Simulation summary

Within PBEsol, MgIrRuCoC [Pmmm] (1 + 1 superlattice) is found to have a shear sound speed (polycrystalline) of 3.641 km s⁻¹ and a Debye temperature from elastic constants of 524.0 K.

iridium ruthenium oxide (IrRuO4) [P2_1, #4] (2/2 SL) was studied in SevenNet-l3i5 (machine-learned potential), where its V/N equals 9.9 Å³ per atom.

HfZrRh2Pd2Ag2 [Pmmm, #47] (1/1 SL) was studied in PET-OMAD-S (machine-learned potential), where its bulk modulus B_0 equals 176 GPa.

Within PET-OMat-S (machine-learned potential), intermetallic V2IrRh [Cmmm, #65] (1/1 SL) is found to have a formation energy per atom of -0.45 eV atom⁻¹.

Within PBEsol+DMFT, intermetallic MnNbCo4 [F-43m, #216] (1/1 SL) is found to have a maximum dynamically screened moment of a d shell in the paramagnetic state of 3.606 μ_B and a maximum equal-time d-shell moment of 3.755 μ_B.

Within r2SCAN, Y2InGaC2O2 [P3m1, #156] (1/1 SL) is found to have a V/N of 14.7 Å³ per atom.

Measurements on YGe2 (I41/amd) find a band gap of 0 eV (Cc (tetragonal), a metal, no gap). YGe2 [I41/amd] was studied in PBEsol, where its computed band gap equals 0.00 eV.

An ultrathin sheet of tin mercury selenide (SnHgSe2) (double layer, interlayer rotation 180°, Se at the Sn top site) was studied in EV93 (remark: doubtful: the gap is so narrow that the bands may be crossed or inverted), where its computed band gap equals 0.03 eV.

Within PBEsol, ordered Mo0.25W0.75 [Immm, #71] is found to have a V/N of 15.6 Å³ per atom.

Within PET-OMat-S (machine-learned potential), cobalt silicide (Co4Si) [I4/m, #87] is found to have a V/N of 10.7 Å³ per atom.

Within HSE06, zinc cadmium tantalum nitride (ZnCdTaN3) [Cm, #8] (1/1 SL) is found to have a directionally averaged hole effective mass (harmonic mean) of 1.243 m_0.

Within r2SCAN, ordered Si0.5Sn0.25Ge0.25 [P-4m2, #115] (1/1 SL) is found to have a shear modulus (VRH average) of 50.94 GPa, an E_Hill of 123.8 GPa, a Voigt-Reuss-Hill Poisson ratio ν_VRH of 0.215, an empirical-model Hv of 7.692 GPa, a polycrystalline longitudinal elastic wave velocity v_l of 5.747 km s⁻¹ and a shear sound speed (polycrystalline) of 3.461 km s⁻¹.

intermetallic WRu2In [Fm-3m, #225] was studied in r2SCAN, where its calculated density equals 13.42 g/cm³, its mean nearest-neighbour distance equals 2.720 angstrom, its a-axis lattice constant equals 6.282 angstrom and its average distance between W and its 8 nearest neighbours equals 2.720 angstrom.

ZnAsP [I2_12_12_1, #24] was studied in r2SCAN, where its a-axis lattice constant equals 4.297 angstrom, its lattice parameter b equals 7.185 angstrom, its cell parameter along the c axis equals 7.749 angstrom, its calculated density equals 4.756 g/cm³, its mean nearest-neighbour distance equals 2.355 angstrom and its average distance between Zn and its 4 nearest neighbours equals 2.504 angstrom.

Within PBEsol, Sr2AgPdAu8 [P-6m2] (2 + 2 superlattice) is found to have a formation energy per atom of -0.44 eV atom⁻¹.

intermetallic AgPtCu2 [P2/m, #10] (1/1 SL) was studied in rSCAN (remark: doubtful: it includes the strain energy of another functional's geometry), where its formation energy per atom equals -0.01 eV atom⁻¹.

silver gold gallium sulfide (AgAuGa2S4) [P222_1, #17] (2/2 SL) was studied in r2SCAN, where its formation energy per atom equals -0.55 eV atom⁻¹.

intermetallic Hf2Zn [I4/mmm, #139] was studied in LDA, where its formation energy per atom equals -0.17 eV atom⁻¹.

BaSr2TeSe2 [Cc, #9] was studied in HSE06, where its directionally averaged hole effective mass (harmonic mean) equals 0.435 m_0.

Within r2SCAN, Fe2KSe2 [I4/mmm] is found to have a magnetization M of 1.30 μB/atom.

Within r2SCAN, intermetallic NbWFe2Co8 [P-4m2, #115] (2/2 SL) (remark: doubtful: it includes the strain energy of another functional's geometry) is found to have a formation energy per atom of 0.05 eV atom⁻¹.

Within r2SCAN, ordered InAs0.5P0.5 [P4/mmm, #123] (1/1 SL) is found to have a computed band gap of 0.00 eV.

Within HSE06, intermetallic Ca2AgMg [P2_1/m, #11] is found to have a DOS within ~0.4 eV of E_F of 0.618 states/eV per atom.

intermetallic CoRhIn4 [Pmmm, #47] (2/2 SL) was studied in r2SCAN, where its calculated density equals 8.486 g/cm³, its mean nearest-neighbour distance equals 2.684 angstrom, its a-axis lattice constant equals 2.967 angstrom, its lattice parameter b equals 4.534 angstrom, its cell parameter along the c axis equals 18.07 angstrom and its average distance between Rh and its 10 nearest neighbours equals 2.780 angstrom.

Within PBEsol, calcium lead copper oxide (CaPbCu4O6) [P2_1/m, #11] (2/2 SL) is found to have a formation energy per atom of -1.04 eV atom⁻¹.

intermetallic MgTaPtAu [P4/mmm, #123] (2/2 SL) was studied in r2SCAN, where its V/N equals 16.6 Å³ per atom.

Within HSE06, orthorhombic MnNiSi is found to have a DOS within ~0.4 eV of E_F of 0.236 states/eV per atom, a spin polarisation of the electronic states near the Fermi level of -3.29 % and a largest atomic spin magnetic moment of 3.528 μ_B.

Within BEEF-vdW, VSiO2 [R-3m, #166] is found to have a DOS within ~0.4 eV of E_F of 0.553 states/eV per atom.

Within LDA, a sheet of HfBiTe (two layers, turned 180°, Te over Hf) is found to have an E_vac − E_F of 4.91 eV.

USTe [P4/nmm, #129] was studied in r2SCAN-L, where its DOS within ~0.4 eV of E_F equals 0.829 states/eV per atom, its spin polarisation of the electronic states near the Fermi level equals 92.03 % and its largest atomic spin magnetic moment equals 2.072 μ_B.

intermetallic Nb6InSn [Pm-3, #200] (1/1 SL) was studied in PBEsol, where its V/N equals 18.1 Å³ per atom.

hafnium oxide (Hf2O) [P-3m1, #164] was studied in BEEF-vdW, where its computed band gap equals 0.00 eV.